Computed values

According to r2SCAN+rVV10, the CoPt₂Ni (110) surface [#25] (6.5-Å-thick slab) (remark: doubtful: it includes the strain energy of another functional's geometry) has a specific surface energy of 2.11 J/m^2.
According to r2SCAN, the Ga₄AlAs₅ (100) surface [#82] (18.0-Å-thick slab) (remark: doubtful: it includes the strain energy of another functional's geometry) has a specific surface energy of 1.17 J/m^2.